Calculated properties

Formula & Case & Functional & Remark & Result \\
\hline
gaseous Mo(MeCp)(CO)2(NO)⁺ & doublet, cation of: dicarbonyl(methylcyclopentadienyl)(nitrosyl)molybdenum & ωB97X-D3(BJ) & - & zero-point vibrational energy (ZPVE) 3.758 eV \\
gaseous Zr(SH)4⁺ & doublet, cation of: tetrakis(sulfanyl)zirconium & ωB97X-D3(BJ) & - & zero-point vibrational energy (ZPVE) 0.978 eV \\
gaseous Nb(NtBu)(OH)3⁻ & doublet, anion of: (tert-butylimido)trihydroxoniobium & ωB97X-D3(BJ) & - & zero-point vibrational energy (ZPVE) 4.491 eV \\
gaseous Hf(NH2)2(NMe2) & name: diamido(dimethylamido)hafnium & ωB97X-D3(BJ) & - & zero-point vibrational energy (ZPVE) 3.526 eV \\
gaseous PO(OH)⁻ & doublet, anion of: hydroxooxophosphorus & ωB97X-D3(BJ) & - & zero-point vibrational energy (ZPVE) 0.445 eV \\
gaseous AlH(OMe) & name: hydrido(methoxo)aluminium & ωB97X-D3(BJ) & - & zero-point vibrational energy (ZPVE) 1.297 eV; min. harmonic vib. freq. 79 cm^-1; highest normal-mode frequency (harmonic) 3103 cm^-1 \\
gaseous InMeCl2 & name: dichloro(methyl)indium & ωB97X-D3(BJ) & - & zero-point vibrational energy (ZPVE) 1.041 eV; min. harmonic vib. freq. 58 cm^-1; highest normal-mode frequency (harmonic) 3193 cm^-1 \\
gaseous SO2(OH) & name: hydroxodioxosulfur & ωB97X-D3(BJ) & - & zero-point vibrational energy (ZPVE) 0.620 eV; min. harmonic vib. freq. 303 cm^-1; highest normal-mode frequency (harmonic) 3795 cm^-1 \\
gaseous Ti(NH2) & name: amidotitanium & ωB97X-D3(BJ) & - & zero-point vibrational energy (ZPVE) 0.636 eV \\
gaseous SnOF⁺ & singlet, cation of: fluorooxotin & ωB97X-D3(BJ) & a ground state's spin is unsure & zero-point vibrational energy (ZPVE) 0.118 eV \\
gaseous AsH2(NCO)⁻ & doublet, anion of: (isocyanato)arsine & ωB97X-D3(BJ) & - & zero-point vibrational energy (ZPVE) 0.703 eV; min. harmonic vib. freq. 52 cm^-1; highest normal-mode frequency (harmonic) 2241 cm^-1 \\
gaseous PMe⁻ & doublet, anion of: methylphosphorus & ωB97X-D3(BJ) & - & zero-point vibrational energy (ZPVE) 0.946 eV; min. harmonic vib. freq. 568 cm^-1; highest normal-mode frequency (harmonic) 3048 cm^-1 \\
gaseous GeCp(OH)⁻ & doublet, rearranged, anion of: (cyclopentadienyl)(hydroxo)germanium & ωB97X-D3(BJ) & - & zero-point vibrational energy (ZPVE) 2.593 eV \\
gaseous IrF2Cl2⁺ & singlet, cation of: dichlorodifluoroiridium & ωB97X-D3(BJ) & a ground state's spin is unsure & zero-point vibrational energy (ZPVE) 0.184 eV; min. harmonic vib. freq. 62 cm^-1; highest normal-mode frequency (harmonic) 755 cm^-1 \\
gaseous LaI2 & name: lanthanum diiodide & ωB97X-D3(BJ) & - & zero-point vibrational energy (ZPVE) 0.028 eV \\
gaseous [ZnBr2]2 & name: zinc dibromide dimer & ωB97X-D3(BJ) & - & zero-point vibrational energy (ZPVE) 0.115 eV; min. harmonic vib. freq. 14 cm^-1; highest normal-mode frequency (harmonic) 352 cm^-1 \\